DFT results

According to LDA, Li₃RhO₄ (space group #65) (+1% isotropic strain within the (010) plane) has a net magnetic moment μ of 0.00 μB/atom.

According to PBEsol, LuPt₂Si₂ (space group #139) (at the lattice parameters of LuCr₂Si₂) has a lowest zone-centre optic mode frequency (negative when imaginary) of 48.97 1/cm.